DFT results

compound & space group & case & functional & remark & result \\
\hline
TiRuFeGe & F-43m, #216 & V_Ti[0], periodic cell with 32 atoms & SOGGA & - & total spin magnetic moment of the cell 1.974 Bohr magnetons; largest single-site spin moment (m_max) 0.583 Bohr magnetons \\
K3LaF6 & C2/m, #12 & Gd_La, 1/4 substitution & r2SCAN & - & total spin magnetic moment of the cell 7 Bohr magnetons; largest single-site spin moment (m_max) 6.905 Bohr magnetons \\
Ni3V2O8 & Cmce & Mo substituting for V, 1 in 4 & PBEsol+U & doubtful & total spin magnetic moment of the cell 11 Bohr magnetons; largest single-site spin moment (m_max) 1.777 Bohr magnetons \\
I4 In1 Li1 O12 & - & titanium substituting for iodine (site 2 of 2) in a sheet, sublattice concentration 1/8 & r2SCAN & - & total spin magnetic moment of the cell 1 Bohr magnetons; largest single-site spin moment (m_max) 0.781 Bohr magnetons \\
HoBi2O4Cl & P4/mmm, #123 & Sc_Ho, 1/4 substitution & PBEsol & - & total spin magnetic moment of the cell 12 Bohr magnetons; largest single-site spin moment (m_max) 3.877 Bohr magnetons \\
GeCu2O4 & C2/c, #15 & Pb_Ge, 1/4 substitution & PBEsol & doubtful: it relaxed to a cell whose proportions differ from the given one's by over 8% & total spin magnetic moment of the cell 0.002 Bohr magnetons; largest single-site spin moment (m_max) 0.483 Bohr magnetons \\
CsCuBi2S4 & Cmcm & Cl substituting for S (next to 2 Cu), 12.5% Cl & GAM & doubtful & total spin magnetic moment of the cell 0.390 Bohr magnetons; largest single-site spin moment (m_max) 0.078 Bohr magnetons \\
M-YTaO4 & C2/c & Mn substituting for Ta, 1 in 4 & PBEsol & - & total spin magnetic moment of the cell 2 Bohr magnetons; largest single-site spin moment (m_max) 1.673 Bohr magnetons \\
CsKSiH6 & F-43m, #216 & Sb_Si, 1/8 substitution & HISS & doubtful & total spin magnetic moment of the cell 1 Bohr magnetons \\
fergusonite LuNbO4 & C2/c, #15 & Mn_Nb, 1/4 substitution & rev-vdW-DF2 & - & total spin magnetic moment of the cell 2 Bohr magnetons; largest single-site spin moment (m_max) 1.592 Bohr magnetons \\
Ca2MgSe3 & Immm, #71 & As_Se (site 2 of 2), 1/15 substitution & r2SCAN & - & total spin magnetic moment of the cell 1 Bohr magnetons; largest single-site spin moment (m_max) 0.448 Bohr magnetons \\
Sn3PO4F3 & P1, #1 & N_O (1-fold site), 1/12 substitution & LDA & - & total spin magnetic moment of the cell 1 Bohr magnetons; largest single-site spin moment (m_max) 0.452 Bohr magnetons \\
rock-salt SnTe & Fm-3m & Fe substituting for Sn, 1 in 16 & N12 & - & total spin magnetic moment of the cell 4 Bohr magnetons; largest single-site spin moment (m_max) 2.963 Bohr magnetons \\
K3NbSe2Te2 & Fmm2, #42 & V_Nb[0], periodic cell with 32 atoms & MS-PBEl & - & total spin magnetic moment of the cell 0.999 Bohr magnetons; largest single-site spin moment (m_max) 0.209 Bohr magnetons \\
BaAgF5 & P-1, #2 & V_F[0] (site 2 of 5), periodic cell with 28 atoms & rMS-RPBEl & - & total spin magnetic moment of the cell 0.999 Bohr magnetons; largest single-site spin moment (m_max) 0.532 Bohr magnetons \\
RaCoO6At & P312 & neutral At interstitial, 27-atom cell & r2SCAN-L & doubtful: the moment doesn't fit the electron count, so bands are partly filled on this k-mesh & total spin magnetic moment of the cell 0.656 Bohr magnetons; largest single-site spin moment (m_max) 0.142 Bohr magnetons \\
TlCoCl3 & P63/mmc, #194 & O_i[0], periodic cell with 30 atoms & r2SCAN+rVV10 & - & total spin magnetic moment of the cell 18 Bohr magnetons; largest single-site spin moment (m_max) 2.626 Bohr magnetons \\
MgZnO2 & Pmm2, #25 & V_Zn[0] (site 1 of 3), periodic cell with 32 atoms & r2SCAN & - & total spin magnetic moment of the cell 2 Bohr magnetons; largest single-site spin moment (m_max) 0.407 Bohr magnetons \\
LiNi2IO6 & R3, #146 & Ni_I[0], periodic cell with 40 atoms & r2SCAN & - & total spin magnetic moment of the cell 3 Bohr magnetons; largest single-site spin moment (m_max) 1.655 Bohr magnetons \\
Ruddlesden-Popper Ba2ZrO4 & I4/mmm, #139 & Ir_Zr, 1/5 substitution & MS0 & - & total spin magnetic moment of the cell 1 Bohr magnetons; largest single-site spin moment (m_max) 0.616 Bohr magnetons \\
In3Ga3S2Se4 & P3m1 & Cl substituting for Se (site 1 of 4), 1 in 12 & LDA & doubtful & total spin magnetic moment of the cell 0.336 Bohr magnetons; largest single-site spin moment (m_max) 0.016 Bohr magnetons \\
ZnSnSb2 & I-42d, #122 & Pb_Zn, 1/10 substitution & HSE06 & doubtful & total spin magnetic moment of the cell 0.000 Bohr magnetons \\
beta-Al2TiO5 & Cmcm & Pd substituting for Al, 12.5% Pd & PBEsol & - & total spin magnetic moment of the cell 1 Bohr magnetons; largest single-site spin moment (m_max) 0.528 Bohr magnetons \\
rhombohedral LaAlO3 & R-3c, #167 & Hg_Al, 1/14 substitution & r2SCAN & - & total spin magnetic moment of the cell 1 Bohr magnetons; largest single-site spin moment (m_max) 0.248 Bohr magnetons \\
Rb3CrH6 & Fm-3m, #225 & Sr_Rb (12-fold site), 1/12 substitution & MS0 & doubtful & total spin magnetic moment of the cell 11 Bohr magnetons \\
α-Ga4GeO8 & - & Cd_Ga (6-fold site), 1/8 substitution & PBEsol & doubtful: the cell isn't fully relaxed & total spin magnetic moment of the cell 0.501 Bohr magnetons; largest single-site spin moment (m_max) 0.089 Bohr magnetons \\
β-cristobalite SiO2 & I-42d & Ir substituting for Si, 25% Ir & mBJ & - & total spin magnetic moment of the cell 1 Bohr magnetons; largest single-site spin moment (m_max) 0.735 Bohr magnetons \\
FeMoO4 & F-43m, #216 & N_O, 1/16 substitution & HISS & - & total spin magnetic moment of the cell 17 Bohr magnetons; largest single-site spin moment (m_max) 3.966 Bohr magnetons \\
L12 PtNi3 & - & Ca_Ni, 1/24 substitution & PBEsol & doubtful & total spin magnetic moment of the cell 17.37 Bohr magnetons \\
stannite Cu2ZnSnS4 & - & Nb_Cu, 1/10 substitution & TM & doubtful: the moment doesn't fit the electron count, so bands are partly filled on this k-mesh & total spin magnetic moment of the cell 0.758 Bohr magnetons; largest single-site spin moment (m_max) 0.567 Bohr magnetons \\
RaCd2P2 & P-3m1, #164 & Ge_P, 1/12 substitution & PBEsol & doubtful: the moment doesn't fit the electron count, so bands are partly filled on this k-mesh & total spin magnetic moment of the cell 0.549 Bohr magnetons; largest single-site spin moment (m_max) 0.081 Bohr magnetons \\
Mg2MnO3 & C2/m, #12 & Li_Mg, 1/8 substitution & r2SCAN+rVV10 & - & total spin magnetic moment of the cell 1 Bohr magnetons; largest single-site spin moment (m_max) 4.310 Bohr magnetons \\